{"formula": "K2Tl8Se5", "sg": "P1", "xc": "r2SCAN+rVV10", "formation energy [eV/atom]": -0.60}
{"formula": "TcF6", "sg": "R-3m, #166", "xc": "r2SCAN+rVV10", "formation energy [eV/atom]": -2.13}
{"formula": "TbAuGe2", "sg": "Immm", "xc": "DFT (r2SCAN)", "formation energy [eV/atom]": -0.56}
{"formula": "CsCl-type LiTl", "measured": "formation enthalpy -53.6 kJ/mol (B2)", "xc": "DFT-PBE", "formation energy [eV/atom]": -0.23}
{"formula": "Na5Fe3O8", "sg": "P4_32_12, #96", "xc": "r2SCAN+U", "formation energy [eV/atom]": -1.65}
{"formula": "BaCa3Cu", "sg": "Cmcm, #63", "xc": "DFT (r2SCAN)", "formation energy [eV/atom]": -0.03}
{"formula": "Li2Hg3ZnO4", "sg": "Pmm2, #25", "xc": "DFT (r2SCAN)", "formation energy [eV/atom]": -1.07}
{"formula": "Ca2MnO2(OH)3", "sg": "P-1, #2", "xc": "r2SCAN+U+rVV10", "formation energy [eV/atom]": -2.15}
{"formula": "Ca6Cu5Si7", "sg": "P-62m, #189", "xc": "DFT (r2SCAN)", "formation energy [eV/atom]": -0.48}
{"formula": "Mg3Nb4O13", "sg": "P-1, #2", "case": "NM calculation", "xc": "DFT (r2SCAN)", "formation energy [eV/atom]": -2.87}
{"formula": "NaLuSe2", "sg": "R-3m, #166", "xc": "HSEsol", "formation energy [eV/atom]": -1.89}
{"formula": "antiperovskite Mn3NiN", "sg": "Pm-3m", "xc": "DFT (r2SCAN)", "formation energy [eV/atom]": -0.36}